[PBE+D3(BJ)] Mo2S3Se (space group P3m1), +3% uniaxial strain along [1-100]: lattice constant a = 3.247 Å, lattice constant c = 12.19 Å, density = 5.577 g/cm³, mean distance to the nearest neighbour = 2.422 Å, shortest distance from S to its first shell of neighbours = 2.398 Å, longest distance from S to its first shell of neighbours = 2.433 Å
[PBE+D3(BJ)] BiPTe2 (space group P3m1) (remark: doubtful): elastic constant C44 = 50.71 GPa, Poisson's ratio (Hill average) = 0.230, longitudinal speed of sound in a polycrystal = 3.566 km/s, transverse speed of sound in a polycrystal = 2.112 km/s, elastic Debye temperature = 229.7 K